r2SCAN gives Sr5B3O9F in Cm an avg. NN distance at the Sr site (6 neighbors) of 2.534 angstrom.
HSE06 predicts that Sr2MoO5 in C2 has an avg. NN distance at the Sr site (6 neighbors) of 2.527 angstrom.